{"formula": "BiSbI2Br4", "case": "isolated sheet", "xc": "DFT-PBE", "E_vac − E_VBM [eV]": 6.62}
{"formula": "MoSiC2", "sg": "R3m", "xc": "DFT-PBEsol", "lattice constant a [Å]": 3.091, "length of lattice vector c [Å]": 16.65}
{"formula": "MgHfAs2", "sg": "I-42d", "xc": "TASK", "harmonic average of the effective mass of holes over crystal directions [mₑ]": 1.541}
{"formula": "Fe5PtNi4", "sg": "P4/mmm", "case": "Mn substitutional on Fe (Mn_Fe) (site 2 of 3), 20% Mn", "xc": "DFT-PBE", "average DOS within approximately ±0.4 eV of the Fermi level [states/eV per atom]": 0.878, "spin polarization around the Fermi energy [%]": -30.78, "total spin magnetic moment of the cell [Bohr magnetons]": 16.73, "maximum local spin moment [Bohr magnetons]": 3.139}
{"formula": "ordered Sn0.5Ge0.5", "sg": "Imm2", "case": "As substitutional on Ge (As_Ge) (site 3 of 5), 1 in 15", "xc": "DFT-r2SCAN", "energy of substitution [eV]": 0.19}
{"formula": "GeSiCSn(11-20)", "sg": "R3m", "case": "7.4 Å film", "xc": "DFT-r2SCAN", "remark": "doubtful: it includes the strain energy of another functional's geometry", "surface energy per unit area [J/m^2]": 1.25}
{"formula": "α-Zr(0001)", "case": "10.3 Å film", "xc": "DFT-r2SCAN", "average DOS within approximately ±0.2 eV of the Fermi level [states/eV per atom]": 1.451}
{"formula": "tetragonal LaC2(110)", "case": "11.0 Å film", "xc": "DFT-PBE", "WF [eV]": 2.32}
{"formula": "WMoTe2Se2", "case": "sheet", "xc": "WC", "remark": "doubtful: it includes the strain energy of another functional's geometry", "ΔEf [eV/atom]": -0.40}
{"formula": "LaLuN2", "sg": "P4/mmm", "xc": "DFT (LDA)", "average volume per atom [A^3/atom]": 15.4}
{"formula": "RhCo(10-10)", "sg": "R-3m", "case": "5.3 Å film", "xc": "DFT-PBE", "surface energy per unit area [J/m^2]": 2.21}
{"formula": "CsCl-type OsZr", "case": "neutral Zr vacancy (V_Zr), 32-atom cell", "xc": "rev-vdW-DF2", "average DOS within approximately ±0.4 eV of the Fermi level [states/eV per atom]": 0.323}
{"formula": "CsCl-type CsI", "xc": "HSE06@PBE", "calculated lowest direct bandgap [eV]": 4.674, "measured": "band gap = 6.2 eV"}
{"formula": "Al3NO3", "sg": "R-3m", "case": "neutral Al vacancy (V_Al) (next to 1 N and 3 O), 28-atom cell, from the pure elements", "xc": "revPBE+D3", "remark": "doubtful: it includes the strain energy of another functional's geometry", "defect formation energy [eV]": 10.34}
{"formula": "Li4RhH4(001)", "sg": "I4/m", "case": "4.1 Å film", "xc": "DFT-r2SCAN", "remark": "doubtful: it includes the strain energy of another functional's geometry", "surface energy per unit area [J/m^2]": 0.66}
{"formula": "Ta2N(110)", "sg": "I4_1/amd", "case": "7.7 Å film", "xc": "DFT (LDA)", "WF [eV]": 3.44}
{"formula": "CdZnO2", "sg": "R3m", "xc": "DFT-PBE", "average volume per atom [A^3/atom]": 14.4}
{"formula": "InGaS2", "sg": "R3m", "case": "sheet, 3 layers", "xc": "PET-OMAD-S+D3(BJ) (machine-learned potential)", "cleaving energy [J/m^2]": 0.45}
{"formula": "B2 KI(110)", "case": "9.2 Å film", "xc": "DFT-PBE", "mean nearest-neighbor separation [Å]": 3.710, "slab thickness d between the centres of the outermost atoms [Å]": 6.187, "minimum atomic pair distance r_min [Å]": 3.654}
{"formula": "InGa2Al2Sb5(11-20)", "sg": "R3m", "case": "8.8 Å film", "xc": "DFT-PBE", "remark": "doubtful: it includes the strain energy of another functional's geometry", "surface energy per unit area [J/m^2]": 0.42}
{"formula": "Pd6GeSi2", "sg": "P31m", "case": "Au substituting for Pd (11-fold site), 1 in 18", "xc": "DFT-PBEsol", "lattice constant a [Å]": 6.579, "length of lattice vector c [Å]": 3.426, "average of the 11 shortest interatomic distances from the doping site [Å]": 2.782, "lattice volume change on a per-atom basis [%]": 0.579}
{"formula": "LiNbO3", "case": "film, in (10-11) orientation,, about 9 Å thick, with S for the outermost O", "xc": "DFT (LDA)", "conduction band minimum below the vacuum level [eV]": 4.78}
{"formula": "CaHgGeSe3", "sg": "P-6", "case": "In substituting for Ge, 1 in 6", "xc": "DFT-PBE", "energy of substitution [eV]": -0.39}
{"formula": "InGa2AlAs4", "sg": "P1", "case": "Ge substitutional on Ga (Ge_Ga) (site 2 of 2), 1 in 8", "xc": "DFT (LDA)", "remark": "doubtful", "energy of substitution [eV]": 1.23}